- La<sub>2</sub>Rh<sub>4</sub>AgSn<sub>3</sub> [C222], As substitutional on Sn (8-fold site), 1 out of 9: rev-vdW-DF2 (remark: doubtful: it includes the strain energy of another functional's geometry) ΔE<sub>sub</sub> -0.50 eV
- NaSrRu<sub>2</sub>O<sub>6</sub> [Pmc2<sub>1</sub>], neutral Sr on the Na site, 40-atom supercell: PBEsol (remark: doubtful) degree of spin polarisation around E<sub>F</sub> 5.98 %
- (001) RbNaCdO<sub>2</sub> surface [C2/c], 9.6 Å thick: r²SCAN+D3(BJ)-ATM calculated E<sub>g</sub>^dir 1.747 eV
- (11-20) CdAlAsSe surface [R3m], 4.1 Å thick: PBEsol+D3(BJ) electron affinity χ 3.61 eV
- Co<sub>5</sub>Rh<sub>2</sub>Ni [Cm]: HSE06 calculated band gap E<sub>g</sub> 0.00 eV
- Fe<sub>3</sub>B<sub>4</sub> [Immm], C substitutional on B (9-fold site), 1 out of 20: PBEsol+DMFT largest screened d-shell local moment in the paramagnetic phase 0.954 Bohr magnetons, maximum equal-time d-shell moment 1.900 Bohr magnetons
- (100) Ba<sub>2</sub>AuSe surface [Pmmn], 9.1 Å thick: LDA work function φ 2.19 eV
- (110) MnP-type PtGe surface, 6.2 Å thick: HSE06 work function φ 4.78 eV
- alpha-As2Te3 [C2/m], Ag substituting for As (6-fold site), 1 in 12: MACE-MPA-0+D3(BJ) (machine-learned potential) (remark: doubtful: it relaxed to a cell whose proportions differ from the given one's by over 8%) ΔE<sub>sub</sub> 0.10 eV
- LuCoH<sub>3</sub> [Cmcm], neutral vacant Co site, relative to the pure elements, supercell of 30 atoms: r2SCAN energy of formation 0.68 eV
- Ti2InN [P63/mmc], Hf substituting for In, 12.5% Hf: rMS-RPBEl density of states within about 0.4 eV of the Fermi energy 0.567 states/eV per atom
- AgCu<sub>2</sub>PS<sub>4</sub> [I-42m], Cd substitutional on Cu, 1 out of 8: r²SCAN+rVV10 ΔE<sub>sub</sub> 1.17 eV